Simulation summary

Formula & Space group & Method & Electrons per atom (filled shells, Y 4d) & Band centre from the valence band top (filled shells, Y 4d) [eV] & Electrons per atom (filled shells, Al 3p) & Band centre from the valence band top (filled shells, Al 3p) [eV] & Electrons per atom (filled shells, O 2p) & Band centre from the valence band top (filled shells, O 2p) [eV] \\
\hline
Y$_{3}$AlO$_{6}$ & R$\bar{3}$ & DFT (r2SCAN) & 1.2 & -2.15 & 0.7 & -3.13 & 5.0 & -1.65 \\